{"compound": "the gas-phase dissociative electron attachment e⁻ + RhCp(CO)(PH3) → Rh(CO)(PH3) + Cp⁻", "method": "B2GP-PLYP-D3(BJ)//ωB97X-D3(BJ)", "remark": "not checked against measurements", "thermodynamic energy threshold E_thr at 0 K [eV]": 2.09}
{"compound": "clean TiN(100) surface", "system": "O atom (bonded to C; 5.3 Å above the adsorbate-free surface's top heavy atom) of intact adsorbed Mo(CO)6, at a coverage of 0.86/nm²", "method": "r²SCAN on r²SCAN+rVV10 geometries", "Bader atomic charge q(O) in the electronic ground state [e]": -1.13}
{"compound": "methylated silica glass (SiCOH) with three Si atoms per methyl group (simulation cell Si30C10O55H30)", "system": "reaction Si-CH3 + H2O → Si-OH + CH4 of one molecule with one Si-CH3 bond, one bond chosen for a low TS, 1.83 Å long, coordination 3 O + 1 C at the attacked Si and 3 H + 1 Si at the leaving C, angles to the bond at that C 110°, 111°, 112°", "method": "r²SCAN+rVV10", "remark": "the glass is a bond-switching model", "change in zero-point energy on forming the prereaction complex from the gas-phase molecule and the empty glass [eV]": 0.12, "change in zero-point energy from the isolated gas molecule and empty glass to the transition state [eV]": -0.03, "ZPE correction to the reaction energy (relative to the free gas and the empty glass, by-product removed to the gas phase) [eV]": 0.01}
{"compound": "a-SiO2 with an OH site density of 4.1 sites/nm²", "system": "reaction O-H* + Ru(EtCp)(dmpd) → O-Ru(EtCp)* + Hdmpd (Ru(EtCp)(dmpd) = (2,4-dimethylpentadienyl)(ethylcyclopentadienyl)ruthenium) at a full inhibitor layer of bis(dimethylamino)dimethylsilane (bound by SiMe2(NMe2)2 + H* → SiC4H12N* + C2H7N; 2.1 per nm²), less one molecule per cell,, 1.45 nm² surface unit cell, gas-phase pressure of 10 Pa", "method": "transition-state theory on r²SCAN+rVV10", "remark": "not checked against measurements; from a constrained structure, not a true saddle; one patch of a glass that a learned potential made; the reference layer relaxed to a lower form; the slab has a lower form; with estimated vibrations", "Arrhenius Ea of the reaction from the adsorbed state at 250 °C [eV]": 1.13, "lg(A/s⁻¹) for the forward reaction of the adsorbed reactant, T = 250 °C": 13.4, "log10 of the forward rate constant from the adsorbed state (s⁻¹) at 250 °C": 2.5, "common logarithm of the rate coefficient for the reverse process (per second) at 250 °C": 11.5, "lg of the reactive collision probability at the surface at 250 °C": -10.1}
{"compound": "a (001) superlattice of rock-salt SrO and BaO", "system": "2 and 1 cation planes in turn, stress-free, space group I4/mmm", "method": "r²SCAN+rVV10", "remark": "not checked against measurements", "effective coordination number of Ba": 6, "largest barium shift from the ideal position [Å]": 0.00, "largest oxygen shift from the ideal position [Å]": 0.10}
{"compound": "2H-AlN", "system": "As_Al center, q = +2, w/o free-carrier scattering, directional avg.", "method": "PBEsol (partly with r²SCAN force constants) + T-matrix and Boltzmann transport", "remark": "the same calculation in r2SCAN missed its lab check on dopants that give free carriers; the defect's scattering is probably a little low", "concentration of defects at which the phonon thermal conductivity at 300 K falls by 10% [cm^-3]": 8.6e+18, "concentration of defects at which the phonon thermal conductivity at 300 K falls by 50% [cm^-3]": 1.1e+20}
{"compound": "bond scission of adsorbed SiH3Br that gives SiH3* and Br* on molybdenum (110)", "method": "RPBE//rev-vdW-DF2", "remark": "it probably has a faster way to split; no saddle, as the path falls straight to the products", "maximum energy along the proposed reaction path, relative to the adsorbed reactant [eV]": 0.24, "Ea,app along the proposed path (gas-phase reactant as reference) [eV]": -1.60}
{"compound": "w-Al0.67Sc0.33N(0001) capacitor (Al(111) electrodes, shorted, V = 0)", "system": "8 cation planes thick, ordered alloy with zigzag chains of the rarer cation, fcc Al strained to fit the film, abrupt single-domain model, with 1/3 F added for each outermost cation at its top interface, polarized away from the top interface, at the interface that the polarization points toward", "method": "r²SCAN+rVV10", "remark": "not checked against measurements; an electrode reconstructed", "interfacial density of contacts between film Al and electrode Al atoms [per nm²]": 3.6, "d_min(film Al–electrode Al) [Å]": 2.77, "average aluminum–aluminum contact distance between the film and the electrode [Å]": 2.77, "surface density of contacts between the film's Sc and the electrode's Al [per nm²]": 10.9, "shortest contact distance between film Sc and electrode Al atoms [Å]": 3.11, "interatomic distance averaged over Sc(film)···Al(electrode) contacts [Å]": 3.14}
{"compound": "a-In-Zn-O (cation ratio In:Zn = 2:1)", "system": "In atom (with a share of the trapped electrons; neighbours O at 2.13, 2.17, 2.29 and 2.42 Å; nearest metal Zn at 2.65 Å; 2.53 Å from the defect) at interstitial H (charge -1; as a hydroxyl; nearest metals In at 2.5 Å, Zn at 2.6 Å, In at 2.7 Å, In at 2.9 Å and In at 2.9 Å)", "method": "HSE06 ΔSCF on r²SCAN geometries", "remark": "not checked against measurements; a learned potential made the glass; it may ionize in a larger cell; metals trap two of the electrons, and in HSE06 such forms are almost never as stable as charge +1; includes a lasting rearrangement of the glass; without the cell's charged background, about 0.2 eV higher per unit of positive charge", "In 3d XPS binding energy shift vs. the mean over In atoms in the defect-free film [eV]": -0.32}
{"compound": "P + Ir system (two neutral atoms in free space)", "system": "positive sign corresponds to δ+ on Ir, lowest electronic state obtained", "method": "scalar-relativistic r²SCAN", "net electric dipole at a pair distance of 2 Å [D]": 0.09}
{"compound": "gaseous In(OMe)2", "system": "name: dimethoxoindium", "method": "B2GP-PLYP-D3(BJ)//ωB97X-D3(BJ)", "remark": "not checked against measurements", "ionization energy without geometry relaxation [eV]": 8.11, "AIE [eV]": 7.37, "electron affinity at the fixed neutral geometry [eV]": 1.99, "electron affinity (adiabatic) [eV]": 2.56, "anion VDE [eV]": 2.93}
{"compound": "Al-terminated Al3Ta(110) surface with one Al atom at 1.1 Å depth replaced by Hf", "method": "r²SCAN+rVV10 on rescaled rev-vdW-DF2 geometries", "remark": "the same calculation in rev-vdW-DF2 missed its lab check on pure metals", "E_f(Hf_Al) with respect to solid Hf and Al [eV]": 0.75, "ΔE_seg (this site minus the equivalent site at 4.0 Å depth) [eV]": -0.02}